Computed values

At the PET-OMAD-S+D3(BJ) (machine-learned potential) level, a neutral selenium vacancy defect (Vac_Se) (site 8 of 8) in Cd5Zn3Se8 (Cm) (32-atom simulation cell, with respect to the elemental phases) shows an E_form of 2.6 eV.
At the PET-OMat-S (machine-learned potential) level, a neutral yttrium-on-palladium antisite defect (Y_Pd) (next to 8 Pd and 4 Y) in YPd6Al (P4/mmm) (32-atom simulation cell, with respect to the elemental phases) shows an E_form of 0.7 eV.